DFT results

formula & space group & system & functional & remark & highest phonon wavenumber at q = 0 (without LO–TO splitting) [1/cm] \\
\hline
ZrNbAl$_{4}$ & F$\bar{4}$3m, cubic & - & GGA-PBEsol & without LO-TO splitting & 524 \\
Cs2K2Mg4SbAs3 & I4mm & +1.5% biaxial strain in the (001) plane, other dimensions held & GGA-PBEsol & without LO-TO splitting & 296 \\